Simulation summary

r²SCAN+SOC gives BiGaAsSb (R3m) (remark: doubtful) a ⟨vF⟩ of 10.67 10⁵ m/s. As measured, unstrained Fe (fcc, Fm-3m) has an ordered moment of 0.7 μB (for Fe, metastable fcc phase). DFT (PBEsol) predicts that Fe (elemental iron) (No. 225) (+4.5% (110) biaxial strain, out-of-plane dimension fixed) has a ⟨vF⟩ of 3.404 10⁵ m/s, a spin polarization around the Fermi energy of 22.93 % and a largest on-site spin moment of 1.189 μB. DFT (PBE) gives 4H-metallic silver (No. 194) (P63/mmc before relaxation) (remark: doubtful) a ⟨vF⟩ of 13.53 10⁵ m/s. r2SCAN meta-GGA gives TaGe (Fm-3m) (remark: doubtful) a ⟨vF⟩ of 6.308 10⁵ m/s. DFT (PBEsol) predicts that AgLi (Pm-3m) (on the lattice of AgMg) (remark: doubtful) has a ⟨vF⟩ of 9.033 10⁵ m/s. DFT (PBEsol) predicts that Ru2TaTi (No. 225) has a ⟨vF⟩ of 3.347 10⁵ m/s. DFT (PBEsol) predicts that delta-TiH2 (Fm-3m) has a ⟨vF⟩ of 1.911 10⁵ m/s. PBE+D3(BJ) gives InLi2Sb (No. 123) (+1.6% (001) biaxial strain) (remark: doubtful) a ⟨vF⟩ of 9.600 10⁵ m/s. DFT-LDA gives CrB-type calcium monosilicide (at a pressure of 6 GPa) (remark: doubtful) a ⟨vF⟩ of 3.369 10⁵ m/s. r²SCAN+rVV10 predicts that VZrN2 (No. 187) (lattice parameters set to ZrTiN2 values) (remark: doubtful) has a ⟨vF⟩ of 2.867 10⁵ m/s. r2SCAN meta-GGA gives VTi (No. 59) (remark: doubtful) a ⟨vF⟩ of 2.651 10⁵ m/s. DFT (PBE) predicts that NiSi2 (P-3m1) (remark: doubtful) has a ⟨vF⟩ of 9.487 10⁵ m/s. WC predicts that VAs (vanadium monoarsenide) (No. 194) (remark: doubtful) has a ⟨vF⟩ of 2.066 10⁵ m/s. PW91 predicts that Pb2SbCl (No. 123) (remark: doubtful) has a ⟨vF⟩ of 6.142 10⁵ m/s. DFT (PBEsol) predicts that TiS2 (titanium disulphide) (No. 164) (+1.5% (0001) biaxial strain, out-of-plane dimension fixed) has a ⟨vF⟩ of 3.120 10⁵ m/s. DFT (PBEsol) predicts that ordered Si0.5Sn0.5 (No. 225) has a ⟨vF⟩ of 12.91 10⁵ m/s and a structural energy difference relative to the P-3m1 form of 43.37 meV atom⁻¹. r2SCAN meta-GGA predicts that AuI (Cmcm) (remark: doubtful) has a ⟨vF⟩ of 4.334 10⁵ m/s. r2SCAN meta-GGA predicts that MoTiN2 (No. 164) (lattice parameters set to ZrMoN2 values) has a ⟨vF⟩ of 3.388 10⁵ m/s. DFT (PBE) predicts that NiPtFeRe (No. 47) (lattice parameters set to MnFePtNi values) (remark: doubtful) has a ⟨vF⟩ of 2.350 10⁵ m/s. DFT (PBE) predicts that Pd2FeMn (No. 47) (lattice parameters set to MnFeNi2 values) has a ⟨vF⟩ of 3.040 10⁵ m/s, a spin polarization around the Fermi energy of -18.57 % and a largest on-site spin moment of 3.255 μB. WC gives hexagonal close-packed elemental lithium (remark: doubtful) a ⟨vF⟩ of 7.911 10⁵ m/s. PBE+D3 gives Sn (elemental tin) (No. 166) (remark: doubtful) a ⟨vF⟩ of 13.81 10⁵ m/s. DFT (PBE) gives HfVN2 (P-6m2) (remark: doubtful) a ⟨vF⟩ of 3.297 10⁵ m/s. r2SCAN meta-GGA gives PtCoSi2 (No. 25) a ⟨vF⟩ of 3.852 10⁵ m/s. DFT-LDA predicts that CuIn (P4/mmm) (started as Cmmm) (remark: doubtful) has a ⟨vF⟩ of 12.23 10⁵ m/s. In experiments on Co (P63/mmc), the ordered moment is 1.72 μB (for Co, 0 K, neutron diffraction). r2SCAN meta-GGA predicts that hcp cobalt metal has a ⟨vF⟩ of 3.856 10⁵ m/s, a spin polarization around the Fermi energy of -70.10 % and a largest on-site spin moment of 1.820 μB. r²SCAN+rVV10 gives Janus MoSSe (lattice parameters set to GeSSe values) a ⟨vF⟩ of 2.579 10⁵ m/s. DFT (PBE) predicts that Ti2Ag (I4/mmm) has a ⟨vF⟩ of 3.127 10⁵ m/s. DFT-LDA predicts that InBi (indium monobismuthide) (No. 129) (+1.5% (001) biaxial strain, out-of-plane dimension fixed) (remark: doubtful: the k-mesh, or the interpolation on it, may be too coarse) has a ⟨vF⟩ of 5.936 10⁵ m/s. r2SCAN meta-GGA gives GaAlNBi (No. 25) (remark: doubtful) a ⟨vF⟩ of 7.633 10⁵ m/s. When unstrained TbN (rock salt, Fm-3m) is measured, the ordered moment is 7 μB (for Tb). DFT (PBEsol) predicts that NaCl-type terbium(III) nitride (under uniaxial strain of +1.6% in the [111] direction, other dimensions fixed) has a ⟨vF⟩ of 0.651 10⁵ m/s and a largest on-site spin moment of 6.014 μB. DFT (PBEsol) predicts that CuNi (No. 221) (at a pressure of 12 GPa) has a ⟨vF⟩ of 2.213 10⁵ m/s and a largest on-site spin moment of 0.164 μB.